DFT results

## C (space group Fd-3m), +3% biaxial strain in the (001) plane, other dimensions held
PBE results
mean electronic relative permittivity: 5.858
long-wavelength refractive index (mean over directions): 2.420
birefringence (extraordinary less ordinary index): -0.069
measured: unstrained C (diamond, Fd-3m): electronic permittivity = 5.7, refractive index = 2.4 (293 K); unstrained C (graphite, P63/mmc): size of the birefringence = 0.5 (single crystal)

## InBN2 (space group No. 156)
PBE results
remark: doubtful
mean electronic relative permittivity: 8.311
long-wavelength refractive index (mean over directions): 2.883

## CdInS2Cl (space group No. 10)
LDA results
remark: doubtful
mean electronic relative permittivity: 7.076
long-wavelength refractive index (mean over directions): 2.660

## beta-NaS, +1% uniaxial strain along [0001]
PBE results
remark: doubtful
mean electronic relative permittivity: 4.043
long-wavelength refractive index (mean over directions): 2.011

## HfGeO4 (space group No. 115)
PBEsol results
remark: doubtful
mean electronic relative permittivity: 5.787
long-wavelength refractive index (mean over directions): 2.406

## β-GaN
PBE+D3 results
mean electronic relative permittivity: 5.981
long-wavelength refractive index (mean over directions): 2.446
birefringence (extraordinary less ordinary index): 0.000
measured: electronic permittivity = 5.35 (zinc blende, single crystal, 300 K), refractive index = 2.5 (zincblende, at 413 nm)

## Li6MgCl8 (space group Fm-3m)
PBE+D4 results
mean electronic relative permittivity: 3.024
long-wavelength refractive index (mean over directions): 1.739
birefringence (extraordinary less ordinary index): 0.000

## CdHgBr4 (space group No. 115), +0.75% biaxial strain in the (001) plane
PBE+D3(BJ) results
mean electronic relative permittivity: 4.330